Calculated properties

With r²SCAN, we obtain for a (001) slab of titanium tantalum tungsten nitride Ti₈TaW₁₁N₂₀ (space group P4mm) a surface energy of 1.25 J/m².
Calculations on the magnesium aluminum telluride Mg₁₇AlTe₁₈ (space group P2/m) with r²SCAN yield a bulk modulus of 29 GPa.
Calculations on the scandium copper zinc nitride Sc₃Cu₂ZnN (space group Fd3̄m) with PBEsol yield a volume of 14.4 Å³ per atom.
With r²SCAN, we obtain for MgHf2TiN4 (space group P-3m1) a volume of 10.7 Å³ per atom.
With r²SCAN, we obtain for CaSn₂Bi₂ intermetallic (space group R3̄m) a density of 7.08 g/cm³, an energy above competing phases of 61 meV/atom, a cohesive energy of 2.93 eV/atom and a states at Fermi level of 0.07 per eV per atom.
Calculations on Heusler Co₂ZnGe with r²SCAN yield a formation energy of -0.03 eV per atom.
Calculations on SrLu₂Ga₂OS₆ (space group P312) with r2SCAN+rVV10 yield a density of 4.61 g/cm³, an energy above competing phases of 189 meV/atom and a cohesive energy of 5.05 eV/atom.
Calculations on SnF4 (space group I4/mmm) with TASK yield a calculated excess of the least direct gap over the band gap in TASK of 0.21 eV.
With r²SCAN, we obtain for RhCu₂Be₃ intermetallic (space group P3̄m1) a shear modulus of 62 GPa and a Young's modulus of 166 GPa.
Calculations on hexagonal copper(II) sulfide(112̄0) with r²SCAN yield a surface energy of 0.48 J/m².
Calculations on Sn₂GeO₆ (space group Pbcn) with HSE06 yield a calculated band gap of 3.18 eV.
Calculations on Sc₈C₂N₃(201̄) (space group C2/m) with r²SCAN yield a surface energy of 1.29 J/m².